Simulation summary

r²SCAN run on ordered Sr4As0.5P2.5 (I-4, No. 82), neutral V_{P} defect (site 2 of 2), 28-atom supercell, referenced to the pure elements finished: defect formation energy = 0.14 eV
HSE run on Zn5CdS6 (R3, No. 146), neutral H_{i} defect, 24-atom supercell, referenced to the pure elements (remark: doubtful: it includes the strain energy of another functional's geometry) finished: defect formation energy = 2.42 eV
PET-OMat-S+D3(BJ) (machine-learned potential) run on Li3H3N2 (Pm), neutral N vacancy (4-fold site), 32-atom cell, from the pure elements finished: defect formation energy = 2.84 eV
MACE-MPA-0 (machine-learned potential) run on CeBaN2 (P63/mmc, No. 194), neutral Cu_{i} defect, 32-atom supercell, referenced to the pure elements finished: defect formation energy = 2.45 eV
r²SCAN run on MoNb3 (P4/mmm, No. 123), neutral V_{Nb} defect (next to 4 Mo and 4 Nb), supercell size: 32 atoms, chemical potential limit: Mo-rich finished: defect formation energy = 3.46 eV
GGA-PBEsol run on Rb2PdHg2Cl8 (C2/m), neutral Pd-on-Hg antisite, 26-atom cell, from the pure elements finished: defect formation energy = 0.75 eV
BEEF-vdW run on MgCa4Se5 (R-3m, No. 166), neutral O_{i} defect, 30-atom supercell, referenced to the pure elements (remark: doubtful: it includes the strain energy of another functional's geometry) finished: defect formation energy = -1.22 eV
r²SCAN run on La2Ni4GeP3 (P4mm), neutral La vacancy (next to 4 Ge, 4 La, 8 Ni and 6 P), 30-atom cell, from the pure elements finished: defect formation energy = 4.42 eV
LDA run on Fe3Mg2P (R-3m, No. 166), neutral V_{Fe} defect, 24-atom supercell, referenced to the pure elements (remark: not the ground state; doubtful: it includes the strain energy of another functional's geometry) finished: defect formation energy = 1.43 eV
r²SCAN run on Ta4B3Sn (P63/mmc, No. 194), neutral V_{Ta} defect (6-fold site), 48-atom supercell, referenced to the pure elements finished: defect formation energy = 7.51 eV
GGA-PBEsol run on Sn5Mo (I4/mcm, No. 140), neutral V_{Mo} defect, supercell size: 24 atoms, chemical potential limit: Mo-rich (remark: doubtful) finished: defect formation energy = 1.21 eV
r²SCAN run on AlCuTi2 (P3m1, No. 156), neutral V_{Ti} defect (site 4 of 4), 32-atom supercell, referenced to the pure elements finished: defect formation energy = 1.23 eV
SevenNet-l3i5 (machine-learned potential) run on GaAlBN3 (Cc), neutral B-on-Al antisite, 36-atom cell, from the pure elements finished: defect formation energy = 1.53 eV
HSE run on Ni5Si2 (Cccm, No. 66), neutral V_{Si} defect, supercell size: 28 atoms, chemical potential limit: Si-rich (remark: doubtful: it includes the strain energy of another functional's geometry) finished: defect formation energy = 3.60 eV
PET-OMAD-S (machine-learned potential) run on W2Ta3N5 (P-6m2, No. 187), neutral Ta_{W} defect, 40-atom supercell, referenced to the pure elements finished: defect formation energy = -2.35 eV
GGA-PBEsol run on SnY4N2S (P-6m2, No. 187), neutral V_{N} defect, 32-atom supercell, referenced to the pure elements finished: defect formation energy = 4.50 eV
MACE-MPA-0 (machine-learned potential) run on La2O (P4/mmm, No. 123), neutral H_{i} defect, supercell size: 24 atoms, chemical potential limit: La-rich finished: defect formation energy = -0.71 eV
HSE run on Ga2NP (P-4m2, No. 115), neutral V_{N} defect, 32-atom supercell, referenced to the pure elements (remark: doubtful: it includes the strain energy of another functional's geometry) finished: defect formation energy = 3.03 eV
LDA run on Bi2Cu2LaS2O4 (I4/mmm, No. 139), neutral Cu_{S} defect, 33-atom supercell, referenced to the pure elements (remark: doubtful: it includes the strain energy of another functional's geometry) finished: defect formation energy = 2.47 eV
r2SCAN+SOC run on InTiZr2 (P4/mmm, No. 123), neutral V_{In} defect, 32-atom supercell, referenced to the pure elements (remark: doubtful: it includes the strain energy of another functional's geometry) finished: defect formation energy = 3.74 eV
GGA-PBEsol run on ordered Sn0.375Si0.125Ge0.5 (Cm, No. 8), neutral V_{Sn} defect (site 1 of 6), 48-atom supercell, referenced to the pure elements (remark: doubtful: a label or description may not fit the structure that was computed) finished: defect formation energy = 1.64 eV
HSE06+D3(BJ) run on In3Se2S (P3m1), neutral In-on-Se antisite (site 4 of 4), 48-atom cell, from the pure elements (remark: doubtful: it includes the strain energy of another functional's geometry) finished: defect formation energy = 3.38 eV
GGA-PBEsol run on BaAgAlGe2 (I-4m2), neutral Ge-on-Al antisite, 25-atom cell, from the pure elements finished: defect formation energy = 0.41 eV
PET-OMAD-S (machine-learned potential) run on AuAgCuIn3 (C2/m), neutral Au-on-Ag antisite, 36-atom cell, from the pure elements finished: defect formation energy = -0.30 eV